According to r2SCAN+rVV10, YSi(010)/SrCaGe(100) has a d_min (film–substrate) of 2.98 Å and an interface dipole of 0.735 eV. According to r2SCAN+rVV10 with HSE06 band edges, the SiS2(110)/SnO2(100) interface, lattice match 2 has an E_v(SiS2) - E_v(SnO2) of 2.10 eV and an E_c(SiS2) - E_c(SnO2) of 3.13 eV. According to r2SCAN+rVV10 with HSE06 band edges, the Rh2P(110)/CdZnTe2(100) [zincblende (110)] contact (remark: this method failed a lab check: a barrier's change between two metals on one substrate) has a Schottky barrier to the conduction band of 0.711 eV and a Schottky barrier to the valence band of 0.818 eV. At the r2SCAN with HSE06 band edges level, a film of Ir3Nb on amorphous ZrO2 (remark: a learned potential made the glass; doubtful) shows a Schottky barrier to the valence band of 3.40 eV. At the r2SCAN+rVV10 level, P-4m2 InGaAs2(001) [zincblende (100)] on Pbca PdSe2(001) shows a work of separation (WoS) of 0.655 J m-2, a d_min (film–substrate) of 2.79 Å and an interface dipole of -0.191 eV. According to r2SCAN+rVV10, Fm-3m Pt(100) on C2/m CuAl(10-1), fit 4 has a work of separation (WoS) of 5.13 J m-2, a d_min (film–substrate) of 2.45 Å and a ΔΦ (Pt relative to CuAl) of 1.39 eV. At the r2SCAN+rVV10 level, Tb(0001)/Sc2Si2O7(010), lattice match 2 shows a d_min (film–substrate) of 2.25 Å and an interface dipole of 1.30 eV. According to r2SCAN+rVV10, 1L ZrS3 on an Au(110) electrode has an unrelaxed W_sep of 0.711 J m-2, an equilibrium interlayer distance d_eq of 2.60 Å, a WF of the contact of 4.99 eV and a change in vacuum level upon adsorption of the 2D material of -0.255 eV. According to r²SCAN, ScTiAs (space group P4/nmm) has a density of 5.20 g/cm3, an energy above the lowest-energy combination of other phases of -57 meV per atom, a cohesive energy E_c of 4.98 eV/atom and a total density of states (TDOS) at E_F of 0.78 per eV per atom. According to r²SCAN, La4Ni2InB6 (space group R-3m) (remark: the crystal is unstable) has a negative of the reaction energy with solid Cu of 0.30 eV per Cu atom. At the r2SCAN+rVV10 level, the Sr-terminated SrSnO3(010)/Sn(100) interface shows an interlayer distance at the interface of 2.77 Å. At the a dielectric-dependent hybrid + SOC level, the β-Al0.75In0.5Ga0.75O3/β-Al1.25In0.5Ga0.25O3 heterojunction (substrate: β-Al0.5Ga1.5O3(010)) shows an E_c(β-Al1.25In0.5Ga0.25O3) - E_c(β-Al0.75In0.5Ga0.75O3) of 0.471 eV, a theoretical energy gap of β-Al0.75In0.5Ga0.75O3 of 4.94 eV and a theoretical energy gap of β-Al1.25In0.5Ga0.25O3 of 5.64 eV.